According to HSE06 on r²SCAN geometries, a Zn atom (bonded to 4 O; 3.91 Å from the defect) at an O vacancy (charge 0; the missing O was bonded to 2 Ga and 1 Zn; nearest metals Ga at 1.3 Å, Ga at 1.5 Å, Zn at 2.6 Å, Zn at 3.1 Å and Zn at 3.1 Å) in amorphous Ga-Zn oxide (Ga:Zn = 1:5) (remark: such values missed their lab check; a learned potential made the glass) has a nuclear quadrupole coupling constant C_Q of ⁶⁷Zn of -22.3 MHz.
According to LAK on r²SCAN geometries, a Zn atom (neighbours O at 1.95, 1.95 and 2.02 Å; H at 1.68 Å; nearest metal Zn at 3.02 Å; 1.68 Å from the defect) at an O vacancy holding two H (charge 0; as two H on metals; the missing O was bonded to 2 In and 2 Zn; nearest metals Zn at 1.9 Å, In at 2.2 Å, In at 2.5 Å, Zn at 2.7 Å and Zn at 3.6 Å) in amorphous oxide of In and Zn in the atomic ratio 1:5 (remark: such values missed their lab check; a learned potential made the glass; the sign means little, as η is near 1) has a nuclear quadrupole coupling constant C_Q of ⁶⁷Zn of 11.5 MHz and an EFG asymmetry parameter η of 0.94.
At the LAK on r²SCAN geometries level, a Zn atom (neighbours O at 1.92, 2.06 and 2.19 Å; H at 1.65 Å; nearest metal Ga at 2.68 Å; 1.65 Å from the defect) at an O vacancy with one H 2.8 Å away (charge -1; as H on metal; the missing O was bonded to 2 Ga and 1 Zn; the metals nearest to the vacant site are Ga at 1.5 Å, Zn at 1.9 Å, Ga at 2.1 Å, Zn at 3.3 Å and Ga at 3.4 Å) in amorphous oxide of Ga and Zn in the atomic ratio 1:1 (remark: such values missed their lab check; a learned potential made the glass; metals trap two of the electrons) shows a nuclear quadrupole coupling constant C_Q of ⁶⁷Zn of 42.0 MHz and an EFG asymmetry parameter η of 0.59.
According to HSE06 on r²SCAN geometries, a Zn atom (bonded to 5 O; 3.48 Å from the defect) at an O vacancy holding two H (charge +2; as one H on metal and a hydroxyl; the missing O was bonded to 3 In; nearest metals In at 2.0 Å, In at 2.1 Å, In at 2.3 Å, Zn at 3.4 Å and In at 3.6 Å) in amorphous oxide of In and Zn in the atomic ratio 5:1 (remark: such values missed their lab check; a learned potential made the glass) has a nuclear quadrupole coupling constant C_Q of ⁶⁷Zn of -18.4 MHz.
According to HSE06 on r²SCAN geometries, a Zn atom (bonded to 4 O; 3.22 Å from the defect) at an O vacancy (charge +2; the missing O was bonded to 3 In and 1 Zn; nearest metals In at 2.2 Å, Zn at 2.2 Å, In at 2.5 Å, In at 2.5 Å and Zn at 3.2 Å) in amorphous oxide of In and Zn in the atomic ratio 1:2 (remark: such values missed their lab check; a learned potential made the glass; includes a lasting rearrangement of the glass) has a nuclear quadrupole coupling constant C_Q of ⁶⁷Zn of 25.1 MHz.
According to HSE06 on r²SCAN geometries, a Zn atom (bonded to 4 O; 3.63 Å from the defect) at an O vacancy (charge +2; the missing O was bonded to 4 Zn; nearest metals Zn at 1.8 Å, Zn at 1.9 Å, Zn at 2.0 Å, Zn at 2.1 Å and Zn at 3.0 Å) in amorphous oxide of In and Zn in the atomic ratio 1:3 (remark: such values missed their lab check; a learned potential made the glass; the sign means little, as η is near 1) has a nuclear quadrupole coupling constant C_Q of ⁶⁷Zn of 17.7 MHz.
At the LAK on r²SCAN geometries level, a Zn atom (bonded to 3 O; to 4 O without the defect; 2.53 Å from the defect) at an O vacancy with one H 2.8 Å away (charge -1; as H on metal; the missing O was bonded to 2 Ga and 2 Zn; the metals nearest to the vacant site are Ga at 1.5 Å, Ga at 1.6 Å, Zn at 2.5 Å, Zn at 2.8 Å and Ga at 3.6 Å) in a-InGaZnO4 at a low density of 5.24 g/cm³ (remark: such values missed their lab check; a learned potential made the glass; metals trap two of the electrons, and in HSE06 such forms are almost never as stable as charge +1) shows a nuclear quadrupole coupling constant C_Q of ⁶⁷Zn of 53.8 MHz.
According to r²SCAN, a Zn atom (bonded to 4 O; 3.72 Å from the defect) (the higher in coupling of 2 such) at interstitial H (charge -1; as a hydroxyl; nearest metals Ga at 2.3 Å, Ga at 2.5 Å, Ga at 2.5 Å, Zn at 3.0 Å and Zn at 3.5 Å) in amorphous oxide of Ga and Zn in the atomic ratio 1:2 (remark: such values missed their lab check; a learned potential made the glass; metals trap two of the electrons, and in HSE06 such forms are almost never as stable as charge +1) has a nuclear quadrupole coupling constant C_Q of ⁶⁷Zn of 30.4 MHz and an EFG asymmetry parameter η of 0.19.
According to LAK on r²SCAN geometries, a Zn atom (bonded to 4 O; 2.87 Å from the defect) at interstitial H (charge -1; as H on metal; nearest metals Zn at 1.7 Å, Ga at 1.9 Å, Ga at 2.8 Å, In at 2.8 Å and Zn at 2.9 Å) in a-In–Ga–Zn–O with cation ratio In:Ga:Zn = 1:3:6 (remark: such values missed their lab check; a learned potential made the glass; usually not the lowest form at this charge) has a nuclear quadrupole coupling constant C_Q of ⁶⁷Zn of -17.3 MHz.